Computed values

HSE06 run on rhombohedral LuY(BO3)2 (R-3, no. 148), wavelength: 589 finished: refractive index at 589 nm on HSE06's bands = 1.75, birefringence at 589 nm on HSE06's bands = 0.051
HSE06 run on orthorhombic Cs2WSe2S2 (Pnma, no. 62), wavelength: 589 finished: refractive index at 589 nm on HSE06's bands = 2.37, birefringence at 589 nm on HSE06's bands = 0.173